First-principles data

tetragonal CuAuZnGeS<sub>4</sub> (I-4) was studied in DFT-PBEsol (remark: doubtful: the cell and its end members may not have kept one structure), where its excess enthalpy over a mechanical mixture of I-4 Cu<sub>2</sub>ZnGeS<sub>4</sub> and I-4 Au<sub>2</sub>ZnGeS<sub>4</sub> equals 10.16 meV per atom.